| Formula | Case | Functional | Remark | Result |
|---|---|---|---|---|
| pristine AlN(10-10) | surface Al atom (bonded to 3 N, and to Cl of the adsorbate; level with the adsorbate-free surface's top heavy atom; Al-N 1.79 to 1.90 Å, Al-adsorbate Cl 2.26 Å; one of 2 alike) beside the adsorbed product of the step TiCl4 → TiCl3* + Cl*, 1.08 nm⁻² coverage | r2SCAN ΔSCF on r2SCAN+rVV10 geometries | its lab check passed, but had no case like this; its calibration, in a metal, may not carry over; the product may have lower forms | core-level Al 2p3/2 binding energy (from the vacuum level of the adsorbate-free surface, calibrated to one measured line) 77.90 eV |
| chlorinated α-Al2O3(0001), with 5.1 terminal Cl and 5.1 bridging OH per nm² | surface Al atom (bonded to 3 O and Cl, and to O of the adsorbate; 1.8 Å below the adsorbate-free surface's top heavy atom) beside the adsorbed product of the step O-H* + AlMe2(OiPr) → O-AlMe(OiPr)* + CH4, coverage 0.73 per nm² | PBEsol ΔSCF on r2SCAN+rVV10 geometries | its lab check passed, but had no case like this; its calibration, in a metal, may not carry over; the product may have lower forms | core-level Al 2p3/2 binding energy (from the vacuum level of the adsorbate-free surface, calibrated to one measured line) 81.32 eV |
| uncovered (111) face of aluminum | surface Al atom (bonded to 8 Al, and to F of the adsorbate; 0.3 Å above the adsorbate-free surface's top heavy atom; one of 2 alike) beside the adsorbed product of the step WF6 → WF5* + F*, 0.91 nm⁻² coverage | r2SCAN ΔSCF on r2SCAN+rVV10 geometries | its lab check passed, but had no case like this; the product may have lower forms | core-level Al 2p3/2 binding energy (from the Fermi level, calibrated to one measured line) 72.86 eV; core-level Al 2p3/2 binding-energy shift (relative to the substrate's own line) 0.21 eV; initial-state part of the Al 2p3/2 shift (relative to the substrate's own line) -0.09 eV; final-state (screening) part of the Al 2p3/2 shift (relative to the substrate's own line) 0.30 eV |
| siloxane-bridged α-quartz SiO2(0001), bare | Al atom (bonded to 3 Cl, and to O of the surface) of intact adsorbed AlCl3, 0.70 nm⁻² coverage | HSE06 ΔSCF on r2SCAN+rVV10 geometries | its lab check passed, but had no case like this; its calibration, in a metal, may not carry over | core-level Al 2p3/2 binding energy (from the vacuum level of the adsorbate-free surface, calibrated to one measured line) 80.80 eV |